Task: estimate the r²SCAN-D4/SMD//B3LYP-D4 result for Ge–H bond cleavage in the germanium cluster model GeH(GeH3)F-H by OH⁻ in aqueous solution (3 additional explicit water molecules, 1 M etchant, associative mechanism) (remark: this method missed its lab check).
Answer: Gibbs free energy of association of the separated reactants into the reactant complex at 25 °C 30.8 kJ mol⁻¹, Gibbs free energy of the first intermediate (adduct) relative to the separated reactants at 25 °C -2.2 kJ mol⁻¹, second-intermediate free energy referenced to the free reactants (bond broken, entering group bonded to the centre, 25 °C) 80.0 kJ mol⁻¹ and Gibbs free energy change from the separated reactants to the product complex at 25 °C -26.6 kJ mol⁻¹

Q: What does r²SCAN-D4/SMD//B3LYP-D4 give for aqueous-phase oxidation of the silicon–hydrogen bond in Si(OH)2F-H by peroxyacetic acid (explicit solvation by 3 extra waters, 1 molar etchant, oxidation in more than one elementary step) (remark: this method missed its lab check)?
A: The Gibbs free energy of association of the separated reactants into the reactant complex at 25 °C is 8.5 kJ mol⁻¹, the Gibbs free energy of the first transition state (Si-O bond formation and H transfer) relative to the separated reactants at 25 °C is 33.0 kJ mol⁻¹, the Gibbs free energy of the intermediate (adduct) relative to the separated reactants at 25 °C is 30.3 kJ mol⁻¹, the Gibbs free energy change from the free reactants to the second transition state (H–O bond forms as the Si–H and O–O bonds break) at 25 °C is 38.2 kJ mol⁻¹ and the Gibbs free energy change from the separated reactants to the product complex at 25 °C is -435.7 kJ mol⁻¹.

Q: What does ωB97M-V/SMD//B3LYP-D4 give for cleavage of the Si–C bond in Si(OH)2F-CH3, a molecular model of low-k organosilicate glass, by the F⁻ ion in water (3 additional explicit water molecules, 1 M etchant, associative mechanism) (remark: this method missed its lab check)?
A: The Gibbs free energy of association of the separated reactants into the reactant complex at 25 °C is 17.3 kJ mol⁻¹, the free energy of the Si–F bond-forming transition state TS1 relative to the isolated reactants at 25 °C is 36.8 kJ mol⁻¹, the Gibbs free energy of the intermediate (adduct) relative to the separated reactants at 25 °C is 21.4 kJ mol⁻¹, the free energy of the second transition state (Si–C bond breaking, 2 hydrogen transfers) with respect to the isolated reactants at 25 °C is 172.5 kJ mol⁻¹ and the Gibbs free energy change from the separated reactants to the product complex at 25 °C is -82.5 kJ mol⁻¹.

Task: estimate the LC-ωPBE-D3(BJ)/SMD//B3LYP-D4 result for the aqueous cleavage of the Si-O bond of Si(OSi(OH)3)F2-OSi(OH)3 (a cluster model of SiO2) by F⁻ (3 further explicit waters, etchant at 1 mol/L, associative path) (remark: this method missed its lab check).
Answer: Gibbs free energy of association of the separated reactants into the reactant complex at 25 °C -4.4 kJ mol⁻¹, free energy of the Si–F bond-forming transition state TS1 relative to the isolated reactants at 25 °C 10.4 kJ mol⁻¹, Gibbs free energy of the first intermediate (adduct) relative to the separated reactants at 25 °C -8.3 kJ mol⁻¹, Gibbs free energy of TS2 (Si–O bond formation) relative to the separated reactants at 25 °C 19.3 kJ mol⁻¹, free energy of intermediate 2 (an adduct) with respect to the isolated reactants at 25 °C 10.7 kJ mol⁻¹ and Gibbs free energy change at 25 °C from the separated reactants to the third transition state (2 H transfers) 37.8 kJ mol⁻¹

Q: What does ωB97M-V/SMD//B3LYP-D4 give for Ge–H bond cleavage in the germanium cluster model GeH2(GeH3)-H by OH⁻ in aqueous solution (3 extra explicit H2O, [etchant] = 1 M, direct route, no adduct) (remark: this method missed its lab check)?
A: The Gibbs free energy of association of the separated reactants into the reactant complex at 25 °C is 29.4 kJ mol⁻¹, the ΔG(INT) relative to isolated reactants (bond cleaved, new group on central atom, T = 25 °C) is 114.3 kJ mol⁻¹, the ΔG(separated reactants → TS2) at 25 °C (H transfer) is 122.0 kJ mol⁻¹ and the Gibbs free energy change from the separated reactants to the product complex at 25 °C is 18.1 kJ mol⁻¹.

Task: estimate the LC-ωPBE-D3(BJ)/SMD//B3LYP-D4 result for the aqueous cleavage of the Ti-O bond of Ti(OH)2F-OTi(OH)3 (a cluster model of TiO2) by HF2⁻ (3 further explicit waters, etchant at 1 mol/L, a path on which the metal first binds the new group) (remark: this method missed its lab check; includes the metal's uptake of water; the metal may hold too few waters; forms with a further bridge, which can be much lower, were left out).
Answer: Gibbs free energy of association of the separated reactants into the reactant complex at 25 °C 8.5 kJ mol⁻¹, Gibbs free energy of the first transition state (Ti-F bond formation and H transfer) relative to the separated reactants at 25 °C 17.9 kJ mol⁻¹, free energy of intermediate 1 (bond not yet cleaved, new ligand other than water bound to the metal) at 25 °C with respect to the separated reactants -35.6 kJ mol⁻¹, Gibbs free energy of TS2 (Ti–F bond formation) relative to the separated reactants at 25 °C -6.2 kJ mol⁻¹, relative free energy of the bond-intact second intermediate bearing a new non-aqua ligand on the metal (25 °C, sum of isolated reactants set to zero) -57.3 kJ mol⁻¹ and free energy at 25 °C of the third activated complex (cleavage of the Ti-O bond) with the separated reactants taken as zero -3.4 kJ mol⁻¹

Task: estimate the LC-ωPBE-D3(BJ)/SMD//B3LYP-D4 result for the reaction of the OH⁻ anion with GeCl2(OH)–OGeH3 (model compound for GeO2) that cleaves the Ge–O linkage in water (3 additional explicit water molecules, 1 M etchant, associative mechanism) (remark: this method missed its lab check).
Answer: Gibbs free energy of association of the separated reactants into the reactant complex at 25 °C -16.5 kJ mol⁻¹, ΔG‡(TS1) relative to separated reactants (Ge–O formation + 2 H transfers, 25 °C) 22.8 kJ mol⁻¹, Gibbs free energy of the first intermediate (adduct) relative to the separated reactants at 25 °C -53.1 kJ mol⁻¹, Gibbs free energy of TS2 (Ge–O bond formation) relative to the separated reactants at 25 °C -14.7 kJ mol⁻¹, free energy of intermediate 2 (an adduct) with respect to the isolated reactants at 25 °C -20.5 kJ mol⁻¹ and Gibbs free energy change at 25 °C from the separated reactants to the third transition state (3 H transfers) 5.5 kJ mol⁻¹

Task: estimate the r²SCAN-D4/SMD//B3LYP-D4 result for the reaction of the HF2⁻ anion with Ga(OH)F(H2O)–OGa(OH)2(H2O) (model compound for Ga2O3) that cleaves the Ga–O linkage in water (3 additional explicit H₂O, etchant at 1 mol L⁻¹, path starting with binding of the new group at the metal center) (remark: this method missed its lab check; includes the metal's uptake of water; the metal may hold too few waters; forms with a further bridge, which can be much lower, were left out).
Answer: Gibbs free energy of association of the separated reactants into the reactant complex at 25 °C -23.3 kJ mol⁻¹, free energy of the Ga–F bond-forming transition state TS1 relative to the isolated reactants at 25 °C -2.5 kJ mol⁻¹, free energy of intermediate 1 (bond not yet cleaved, new ligand other than water bound to the metal) at 25 °C with respect to the separated reactants -51.3 kJ mol⁻¹, Gibbs free energy of TS2 (Ga–F bond formation) relative to the separated reactants at 25 °C -24.8 kJ mol⁻¹, relative free energy of the bond-intact second intermediate bearing a new non-aqua ligand on the metal (25 °C, sum of isolated reactants set to zero) -66.2 kJ mol⁻¹ and free energy at 25 °C of the third activated complex (cleavage of the Ga-O bond) with the separated reactants taken as zero -34.0 kJ mol⁻¹